| Compound | Space group | Functional | Formation enthalpy [eV atom⁻¹] |
|---|---|---|---|
| Sc3PdCu2 | P-3m1, trigonal | r2SCAN | -0.48 |